| Crystal | Symmetry | Case | Method | Minimum optical phonon frequency ω_min at the Γ point (imaginary modes negative) [1/cm] |
|---|---|---|---|---|
| LaIn2BiTe4 | P2/m | - | DFT-PBEsol | 20.75 |
| CdHgSeTe | Pmm2, orthorhombic | - | WC | 21.68 |
| Cr4NiGaS8 | F-43m, cubic | - | MACE-MPA-0 (machine-learned potential) | 104.1 |
| IrPd2Ge4 | P-1, triclinic | - | PET-MAD-S 1.6 (machine-learned potential) | 83.65 |
| RuNiAl2 | P4/mmm, tetragonal | - | DFT-PBEsol | 166.7 |
| Ta5Ti3 | Im-3m | - | DFT (r2SCAN) | -43.00 |
| Ti7Pb | I4/mmm, tetragonal | - | PET-MAD-S 1.6 (machine-learned potential) | 94.01 |
| YHfTi2N4 | P2/m, monoclinic | - | PET-OMat-S (machine-learned potential) | 110.3 |
| ZrRhGa | P-6m2, hexagonal | - | hybrid DFT (HSE06) | 99.13 |
| NbSbTe | P4/nmm, tetragonal | - | DFT-PBEsol | 47.88 |
| Sr2PdH4 | I4/mmm, tetragonal | - | SevenNet-l3i5+D3(BJ) (machine-learned potential) | 80.48 |
| CeCu2Si2 | I4/mmm, tetragonal | - | DFT-PBEsol | 86.49 |
| AuAgPd2In2 | P3m1, trigonal | - | PET-OMat-S (machine-learned potential) | 54.14 |
| SrGaSiH | P3m1, trigonal | -1.2% equibiaxial strain in (10-10) | PET-MAD-S 1.6+D3(BJ) (machine-learned potential) | 135.4 |
| Ba2SbBr | R-3m, rhombohedral | - | SevenNet-l3i5 (machine-learned potential) | 48.97 |
| Zr2Pd2InAs | I-42d, tetragonal | - | DFT-PBEsol | 101.8 |